Simulation summary

amorphous In2O3 (a-In2O3), O atom (bonded to 4 In; 3.10 Å from the defect) at an O vacancy (charge 0; the missing O was bonded to 4 In; nearest metals In at 1.6 Å, In at 1.8 Å, In at 2.4 Å, In at 2.5 Å and In at 3.7 Å); r2SCAN (remark: such values missed their lab check; a learned potential made the glass); ¹⁷O QCC (C_Q) -2.35 MHz; electric-field-gradient (EFG) asymmetry η 0.41
amorphous phase of In-Ga-Zn-O with 4:1:1 cation stoichiometry, O atom (bonded to 3 In and 1 Ga; 3.88 Å from the defect) at interstitial H (charge -1; as a hydroxyl; nearest metals Ga at 2.5 Å, In at 2.6 Å, In at 2.7 Å, Ga at 2.8 Å and In at 3.1 Å); LAK on r2SCAN geometries (remark: such values missed their lab check; a learned potential made the glass; metals trap two of the electrons, and in HSE06 such forms are almost never as stable as charge +1; includes a lasting rearrangement of the glass); ¹⁷O QCC (C_Q) 2.17 MHz
amorphous phase of In-Ga-Zn-O with 1:3:6 cation stoichiometry, O atom (bonded to 1 In, 1 Ga and 1 Zn; 3.95 Å from the defect) at an O vacancy (charge 0; the missing O was bonded to 1 Ga and 2 Zn; nearest metals Zn at 1.6 Å, Ga at 1.6 Å, Zn at 2.2 Å, Zn at 2.6 Å and Ga at 3.3 Å); r2SCAN (remark: such values missed their lab check; a learned potential made the glass); ¹⁷O QCC (C_Q) 5.31 MHz; electric-field-gradient (EFG) asymmetry η 0.45
amorphous oxide of In and Ga in the atomic ratio 1:1, O atom (bonded to 3 In and 1 Ga at 1.90 to 2.36 Å), quenched sample no. 1, free of defects; HSE06 on r2SCAN geometries (remark: such values missed their lab check; a learned potential made the glass); ¹⁷O QCC (C_Q) -3.29 MHz
amorphous InGaZnO4 (a-InGaZnO4), O atom (bonded to 2 In and 2 Ga; 3.41 Å from the defect) at an O vacancy (charge 0; the missing O was bonded to 3 In and 1 Zn; nearest metals In at 1.5 Å, In at 2.0 Å, In at 2.4 Å, Zn at 2.5 Å and Zn at 3.1 Å); r2SCAN (remark: such values missed their lab check; a learned potential made the glass); ¹⁷O QCC (C_Q) 2.46 MHz; electric-field-gradient (EFG) asymmetry η 0.40
amorphous oxide of Ga and Zn in the atomic ratio 1:1, O atom (bonded to 1 Ga and 2 Zn; 2.69 Å from the defect) at an O vacancy holding one H (charge -1; as H on metal; the missing O was bonded to 2 Ga and 2 Zn; nearest metals Ga at 1.3 Å, Zn at 1.8 Å, Zn at 2.1 Å, Zn at 3.2 Å and Zn at 3.4 Å); r2SCAN (remark: such values missed their lab check; a learned potential made the glass; metals trap two of the electrons, and in HSE06 such forms are almost never as stable as charge +1); ¹⁷O QCC (C_Q) 4.77 MHz; electric-field-gradient (EFG) asymmetry η 0.55
amorphous phase of In-Ga-Zn-O with 1:3:2 cation stoichiometry, O atom (bonded to 2 Ga and 1 Zn; 3.79 Å from the defect) at interstitial H (charge +1; as a hydroxyl; nearest metals Ga at 2.4 Å, Zn at 2.5 Å, Zn at 2.8 Å, Zn at 2.9 Å and Zn at 2.9 Å); HSE06 on r2SCAN geometries (remark: such values missed their lab check; a learned potential made the glass); ¹⁷O QCC (C_Q) 5.63 MHz
amorphous phase of In-Ga-Zn-O with 1:2:1 cation stoichiometry, O atom (bonded to 2 Ga; to 3 Ga and 1 Zn without the defect; 3.93 Å from the defect) at an O vacancy (charge +2; the missing O was bonded to 3 Ga; nearest metals Ga at 2.0 Å, Ga at 2.1 Å, Ga at 2.2 Å, Zn at 2.7 Å and Zn at 3.1 Å); LAK on r2SCAN geometries (remark: such values missed their lab check; a learned potential made the glass); ¹⁷O QCC (C_Q) -3.92 MHz
amorphous Ga-Zn oxide (Ga:Zn = 2:1), O atom (bonded to 2 Ga and 2 Zn; 3.55 Å from the defect) at interstitial H (charge +1; as a hydroxyl; nearest metals Ga at 2.4 Å, Ga at 2.5 Å, Zn at 2.8 Å, Zn at 2.9 Å and Zn at 3.3 Å); r2SCAN (remark: such values missed their lab check; a learned potential made the glass; includes a lasting rearrangement of the glass); ¹⁷O QCC (C_Q) 2.84 MHz; electric-field-gradient (EFG) asymmetry η 0.72
amorphous In-Ga-Zn oxide (In:Ga:Zn = 1:1:2), O atom (bonded to 1 In and 2 Ga; 3.28 Å from the defect) at an O vacancy (charge +2; the missing O was bonded to 1 In, 1 Ga and 2 Zn; nearest metals Zn at 2.4 Å, In at 2.5 Å, Zn at 2.7 Å, Zn at 2.9 Å and Ga at 3.0 Å); r2SCAN (remark: such values missed their lab check; a learned potential made the glass; includes a lasting rearrangement of the glass); ¹⁷O QCC (C_Q) 5.13 MHz; electric-field-gradient (EFG) asymmetry η 0.59
amorphous phase of In-Ga-Zn-O with 2:1:2 cation stoichiometry, O atom (bonded to 1 In and 3 Zn at 1.92 to 2.05 Å), quenched sample no. 1, free of defects; LAK on r2SCAN geometries (remark: such values missed their lab check; a learned potential made the glass); ¹⁷O QCC (C_Q) 1.49 MHz
amorphous In-Zn oxide (In:Zn = 5:1), O atom (bonded to 4 In; 2.96 Å from the defect) at an O vacancy holding two H (charge 0; as two H on metals; the missing O was bonded to 4 In and 1 Zn; nearest metals Zn at 1.7 Å, In at 2.4 Å, In at 2.6 Å, In at 2.7 Å and In at 2.7 Å); LAK on r2SCAN geometries (remark: such values missed their lab check; a learned potential made the glass); ¹⁷O QCC (C_Q) -1.85 MHz
amorphous phase of In-Ga-Zn-O with 3:2:1 cation stoichiometry, O atom (bonded to 2 In and 1 Ga; 2.63 Å from the defect) at interstitial H (charge -1; as H on metal; nearest metals Ga at 1.6 Å, In at 2.5 Å, In at 2.7 Å, Ga at 3.2 Å and Ga at 3.3 Å); r2SCAN (remark: such values missed their lab check; a learned potential made the glass; usually not the lowest form at this charge; includes a lasting rearrangement of the glass); ¹⁷O QCC (C_Q) 6.53 MHz; electric-field-gradient (EFG) asymmetry η 0.30
amorphous oxide of In and Ga in the atomic ratio 3:1, O atom (bonded to 3 In and 1 Ga at 2.10 to 2.19 Å), quenched sample no. 4, free of defects; HSE06 on r2SCAN geometries (remark: such values missed their lab check; a learned potential made the glass); ¹⁷O QCC (C_Q) -1.65 MHz
amorphous phase of In-Ga-Zn-O with 5:1:3 cation stoichiometry, O atom (neighbours In at 2.04 Å (which has 5 O), In at 2.04 Å (5 O), In at 2.13 Å (6 O); 2.35 Å from the defect) at an O vacancy (charge +2; the missing O was bonded to 3 In and 1 Zn; nearest metals In at 2.3 Å, In at 2.7 Å, Zn at 2.7 Å, In at 2.8 Å and In at 3.4 Å); LAK on r2SCAN geometries (remark: such values missed their lab check; a learned potential made the glass; includes a lasting rearrangement of the glass); ¹⁷O QCC (C_Q) 5.27 MHz; electric-field-gradient (EFG) asymmetry η 0.14
amorphous In-Ga-Zn oxide (In:Ga:Zn = 3:1:2), O atom (bonded to 2 In and 2 Zn; 3.44 Å from the defect) at interstitial H (charge -1; as a hydroxyl; nearest metals Zn at 2.3 Å, Ga at 2.4 Å, Zn at 2.7 Å, In at 2.8 Å and Ga at 2.8 Å); LAK on r2SCAN geometries (remark: such values missed their lab check; a learned potential made the glass; it may ionize in a larger cell; metals trap two of the electrons, and in HSE06 such forms are almost never as stable as charge +1; includes a lasting rearrangement of the glass); ¹⁷O QCC (C_Q) -2.08 MHz